DFT results

r2SCAN + Boltzmann transport with a constant mean free path gives alpha-platinum dibismuthide (r2SCAN-optimized geometry with lattice parameters a < b < c) (remark: this method missed its lab check; without dispersion, so weakly bound layers or chains may lie too far apart; the bands' parts of the mean Hall coefficient nearly cancel, so unequal scattering could change even its sign) an apparent carrier density 1/(e·abs(⟨R$_H$⟩)) at 295 K of 0.846 ×10²² cm⁻³ and a μ$_H$(295 K) per nm of mean free path of 1.82 cm² V⁻¹ s⁻¹.
HSE06 + Boltzmann transport with a constant mean free path gives RhBi$_2$ (P$\bar{1}$, triclinic) (r2SCAN-optimized geometry with lattice parameters a < b < c) (remark: the same calculation in r2SCAN missed its lab check; without dispersion, so weakly bound layers or chains may lie too far apart) an apparent carrier density 1/(e·abs(⟨R$_H$⟩)) at 295 K of 0.284 ×10²² cm⁻³ and a μ$_H$(295 K) per nm of mean free path of 2.54 cm² V⁻¹ s⁻¹.
PBEsol + Boltzmann transport with a constant mean free path gives YIr2Si2 (P4/nmm) (r2SCAN structure) (remark: the same calculation in r2SCAN missed its lab check; so anisotropic that a polycrystal's value can lie far from the mean) an apparent carrier density 1/(e·abs(⟨R$_H$⟩)) at 295 K of 2.53 ×10²² cm⁻³ and a μ$_H$(295 K) per nm of mean free path of 1.60 cm² V⁻¹ s⁻¹.
PBEsol + Boltzmann transport with a constant mean free path gives LuNiSn (Pnma, orthorhombic) (r2SCAN-relaxed structure, b < a < c) (remark: the same calculation in r2SCAN missed its lab check) an apparent carrier density 1/(e·abs(⟨R$_H$⟩)) at 295 K of 2.96 ×10²² cm⁻³ and a μ$_H$(295 K) per nm of mean free path of 1.23 cm² V⁻¹ s⁻¹.
r2SCAN + Boltzmann transport with a constant mean free path gives D03 Cu$_3$Al (crystal structure from r2SCAN) (remark: this method missed its lab check; the lattice has imaginary phonons at 295 K in one or more functionals) an apparent carrier density 1/(e·abs(⟨R$_H$⟩)) at 295 K of 12.7 ×10²² cm⁻³ and a μ$_H$(295 K) per nm of mean free path of 0.687 cm² V⁻¹ s⁻¹.
PBEsol + Boltzmann transport with a constant mean free path gives C14 Laves phase Na$_2$Ba (crystal structure from r2SCAN) (remark: the same calculation in r2SCAN missed its lab check; a lower, magnetic state may exist) an apparent carrier density 1/(e·abs(⟨R$_H$⟩)) at 295 K of 0.466 ×10²² cm⁻³ and a μ$_H$(295 K) per nm of mean free path of 3.33 cm² V⁻¹ s⁻¹.
PBEsol + Boltzmann transport with a constant mean free path predicts that CaCu$_5$ (P6/mmm, hexagonal) (crystal structure from r2SCAN) (remark: the same calculation in r2SCAN missed its lab check) has an apparent carrier density 1/(e·abs(⟨R$_H$⟩)) at 295 K of 4.85 ×10²² cm⁻³ and a μ$_H$(295 K) per nm of mean free path of 1.36 cm² V⁻¹ s⁻¹.
r2SCAN + SOC + Boltzmann transport with a constant mean free path gives Ta$_3$Ru$_5$B$_2$ (P4/mbm, tetragonal) (crystal structure from r2SCAN) (remark: the same calculation in r2SCAN missed its lab check; so anisotropic that a polycrystal's value can lie far from the mean) an apparent carrier density 1/(e·abs(⟨R$_H$⟩)) at 295 K of 0.227 ×10²² cm⁻³.
r2SCAN + Boltzmann transport with a constant mean free path predicts that V2IrB2 (Pnnm) (r2SCAN structure, axes c < a < b) (remark: this method missed its lab check; the bands' parts of the mean Hall coefficient nearly cancel, so unequal scattering could change even its sign; so anisotropic that a polycrystal's value can lie far from the mean) has an apparent carrier density 1/(e·abs(⟨R$_H$⟩)) at 295 K of 9.30 ×10²² cm⁻³ and a μ$_H$(295 K) per nm of mean free path of 0.497 cm² V⁻¹ s⁻¹.
HSE06 + Boltzmann transport with a constant mean free path predicts that Sr3Al2Ge2 (Immm) (r2SCAN structure, axes a < b < c) (remark: the same calculation in r2SCAN missed its lab check; so anisotropic that a polycrystal's value can lie far from the mean) has an apparent carrier density 1/(e·abs(⟨R$_H$⟩)) at 295 K of 5.63 ×10²² cm⁻³ and a μ$_H$(295 K) per nm of mean free path of 0.251 cm² V⁻¹ s⁻¹.
PBEsol + Boltzmann transport with a constant mean free path gives Mo$_3$NiB$_3$ (Cmcm, orthorhombic) (r2SCAN-optimized geometry with lattice parameters a < b < c) (remark: the same calculation in r2SCAN missed its lab check) an apparent carrier density 1/(e·abs(⟨R$_H$⟩)) at 295 K of 3.09 ×10²² cm⁻³ and a μ$_H$(295 K) per nm of mean free path of 1.41 cm² V⁻¹ s⁻¹.
HSE06 + Boltzmann transport with a constant mean free path predicts that Ti$_5$Ge$_3$ (P6$_3$/mcm, hexagonal) (crystal structure from r2SCAN) (remark: the same calculation in r2SCAN missed its lab check) has an apparent carrier density 1/(e·abs(⟨R$_H$⟩)) at 295 K of 1.16 ×10²² cm⁻³ and a μ$_H$(295 K) per nm of mean free path of 2.13 cm² V⁻¹ s⁻¹.
PBEsol + Boltzmann transport with a constant mean free path predicts that Pd3Bi2S2 (I213) (r2SCAN structure) (remark: the same calculation in r2SCAN missed its lab check) has an apparent carrier density 1/(e·abs(⟨R$_H$⟩)) at 295 K of 1.20 ×10²² cm⁻³ and a μ$_H$(295 K) per nm of mean free path of 1.76 cm² V⁻¹ s⁻¹.
r2SCAN + SOC + Boltzmann transport with a constant mean free path gives Sc$_3$MgRu$_2$ (P4/mmm, tetragonal) (crystal structure from r2SCAN) (remark: the same calculation in r2SCAN missed its lab check) an apparent carrier density 1/(e·abs(⟨R$_H$⟩)) at 295 K of 2.10 ×10²² cm⁻³ and a μ$_H$(295 K) per nm of mean free path of 2.39 cm² V⁻¹ s⁻¹.
LAK + Boltzmann transport with a constant mean free path gives Nb$_3$AsTe$_3$ (P6$_3$/m, hexagonal) (crystal structure from r2SCAN) (remark: the same calculation in r2SCAN missed its lab check; so anisotropic that a polycrystal's value can lie far from the mean) an apparent carrier density 1/(e·abs(⟨R$_H$⟩)) at 295 K of 0.407 ×10²² cm⁻³ and a μ$_H$(295 K) per nm of mean free path of 2.87 cm² V⁻¹ s⁻¹.
r2SCAN + Boltzmann transport with a constant mean free path predicts that Lu$_5$Sn$_3$ (P6$_3$/mcm, hexagonal) (crystal structure from r2SCAN) (remark: this method missed its lab check; may not be converged) has an apparent carrier density 1/(e·abs(⟨R$_H$⟩)) at 295 K of 0.772 ×10²² cm⁻³ and a μ$_H$(295 K) per nm of mean free path of 2.10 cm² V⁻¹ s⁻¹.
HSE06 + Boltzmann transport with a constant mean free path predicts that BaIr$_2$B$_2$ (I4/mmm, tetragonal) (crystal structure from r2SCAN) (remark: the same calculation in r2SCAN missed its lab check) has an apparent carrier density 1/(e·abs(⟨R$_H$⟩)) at 295 K of 1.59 ×10²² cm⁻³ and a μ$_H$(295 K) per nm of mean free path of 1.21 cm² V⁻¹ s⁻¹.
r2SCAN + SOC + Boltzmann transport with a constant mean free path gives B20 PtGa (crystal structure from r2SCAN) (remark: the same calculation in r2SCAN missed its lab check) an apparent carrier density 1/(e·abs(⟨R$_H$⟩)) at 295 K of 0.505 ×10²² cm⁻³ and a μ$_H$(295 K) per nm of mean free path of 4.21 cm² V⁻¹ s⁻¹.
LAK + Boltzmann transport with a constant mean free path predicts that PtSn4-type IrSn$_4$ (r2SCAN-relaxed structure, c < a < b) (remark: the same calculation in r2SCAN missed its lab check) has an apparent carrier density 1/(e·abs(⟨R$_H$⟩)) at 295 K of 1.01 ×10²² cm⁻³ and a μ$_H$(295 K) per nm of mean free path of 2.99 cm² V⁻¹ s⁻¹.
PBEsol + Boltzmann transport with a constant mean free path gives BaPdSb2 (Cmcm) (r2SCAN structure, axes a < c < b) (remark: the same calculation in r2SCAN missed its lab check; without dispersion, so weakly bound layers or chains may lie too far apart; so anisotropic that a polycrystal's value can lie far from the mean) an apparent carrier density 1/(e·abs(⟨R$_H$⟩)) at 295 K of 1.05 ×10²² cm⁻³ and a μ$_H$(295 K) per nm of mean free path of 2.06 cm² V⁻¹ s⁻¹.
r2SCAN + Boltzmann transport with a constant mean free path predicts that Zr$_2$Si (dizirconium silicide) (I4/mcm, tetragonal) (crystal structure from r2SCAN) (remark: this method missed its lab check; the bands' parts of the mean Hall coefficient nearly cancel, so unequal scattering could change even its sign; so anisotropic that a polycrystal's value can lie far from the mean) has an apparent carrier density 1/(e·abs(⟨R$_H$⟩)) at 295 K of 2.18 ×10²² cm⁻³ and a μ$_H$(295 K) per nm of mean free path of 1.49 cm² V⁻¹ s⁻¹.
r2SCAN + Boltzmann transport with a constant mean free path gives Hf$_2$CuSi$_4$ (Cmcm, orthorhombic) (r2SCAN-relaxed structure, c < a < b) (remark: this method missed its lab check; so anisotropic that a polycrystal's value can lie far from the mean) an apparent carrier density 1/(e·abs(⟨R$_H$⟩)) at 295 K of 1.06 ×10²² cm⁻³ and a μ$_H$(295 K) per nm of mean free path of 2.57 cm² V⁻¹ s⁻¹.
r2SCAN + Boltzmann transport with a constant mean free path gives Ba$_7$Al$_{13}$ (P$\bar{3}$m1, trigonal) (crystal structure from r2SCAN) (remark: this method missed its lab check; so anisotropic that a polycrystal's value can lie far from the mean) an apparent carrier density 1/(e·abs(⟨R$_H$⟩)) at 295 K of 0.994 ×10²² cm⁻³ and a μ$_H$(295 K) per nm of mean free path of 1.94 cm² V⁻¹ s⁻¹.
PBEsol + Boltzmann transport with a constant mean free path gives B19 MoRh (Pmma) (r2SCAN structure, axes b < a < c) (remark: the same calculation in r2SCAN missed its lab check; the lattice has imaginary phonons at 295 K in one or more functionals) an apparent carrier density 1/(e·abs(⟨R$_H$⟩)) at 295 K of 4.28 ×10²² cm⁻³ and a μ$_H$(295 K) per nm of mean free path of 2.28 cm² V⁻¹ s⁻¹.
LAK + Boltzmann transport with a constant mean free path gives C14 Laves phase CsNa$_2$ (crystal structure from r2SCAN) (remark: the same calculation in r2SCAN missed its lab check) an apparent carrier density 1/(e·abs(⟨R$_H$⟩)) at 295 K of 1.04 ×10²² cm⁻³ and a μ$_H$(295 K) per nm of mean free path of 1.62 cm² V⁻¹ s⁻¹.
LAK + Boltzmann transport with a constant mean free path predicts that Zr$_5$Ge$_3$ (P6$_3$/mcm, hexagonal) (crystal structure from r2SCAN) (remark: the same calculation in r2SCAN missed its lab check) has an apparent carrier density 1/(e·abs(⟨R$_H$⟩)) at 295 K of 3.16 ×10²² cm⁻³ and a μ$_H$(295 K) per nm of mean free path of 0.757 cm² V⁻¹ s⁻¹.
PBEsol + Boltzmann transport with a constant mean free path gives NiAs-type IrSn (P6$_3$/mmc, hexagonal) (crystal structure from r2SCAN) (remark: the same calculation in r2SCAN missed its lab check) an apparent carrier density 1/(e·abs(⟨R$_H$⟩)) at 295 K of 6.82 ×10²² cm⁻³ and a μ$_H$(295 K) per nm of mean free path of 0.827 cm² V⁻¹ s⁻¹.
HSE06 + Boltzmann transport with a constant mean free path gives La$_2$Zn$_{17}$ (R$\bar{3}$m, rhombohedral) (crystal structure from r2SCAN) (remark: the same calculation in r2SCAN missed its lab check) an apparent carrier density 1/(e·abs(⟨R$_H$⟩)) at 295 K of 2.06 ×10²² cm⁻³ and a μ$_H$(295 K) per nm of mean free path of 1.39 cm² V⁻¹ s⁻¹.
r2SCAN + SOC + Boltzmann transport with a constant mean free path gives CaNiGa$_2$ (Cmcm, orthorhombic) (relaxed using the r2SCAN functional, a the shortest axis and b the longest) (remark: the same calculation in r2SCAN missed its lab check) an apparent carrier density 1/(e·abs(⟨R$_H$⟩)) at 295 K of 13.7 ×10²² cm⁻³ and a μ$_H$(295 K) per nm of mean free path of 0.357 cm² V⁻¹ s⁻¹.
LAK + Boltzmann transport with a constant mean free path predicts that Zr$_5$Sn$_3$Si (P6$_3$/mcm, hexagonal) (crystal structure from r2SCAN) (remark: the same calculation in r2SCAN missed its lab check; so anisotropic that a polycrystal's value can lie far from the mean) has an apparent carrier density 1/(e·abs(⟨R$_H$⟩)) at 295 K of 4.21 ×10²² cm⁻³ and a μ$_H$(295 K) per nm of mean free path of 0.631 cm² V⁻¹ s⁻¹.
r2SCAN + SOC + Boltzmann transport with a constant mean free path predicts that CeCo4B4-type LuRh$_4$B$_4$ (crystal structure from r2SCAN) (remark: the same calculation in r2SCAN missed its lab check) has an apparent carrier density 1/(e·abs(⟨R$_H$⟩)) at 295 K of 5.82 ×10²² cm⁻³ and a μ$_H$(295 K) per nm of mean free path of 0.742 cm² V⁻¹ s⁻¹.
r2SCAN + SOC + Boltzmann transport with a constant mean free path predicts that Na$_2$CdPb (F$\bar{4}$3m, cubic) (crystal structure from r2SCAN) (remark: the same calculation in r2SCAN missed its lab check) has an apparent carrier density 1/(e·abs(⟨R$_H$⟩)) at 295 K of 0.125 ×10²² cm⁻³ and a μ$_H$(295 K) per nm of mean free path of 7.03 cm² V⁻¹ s⁻¹.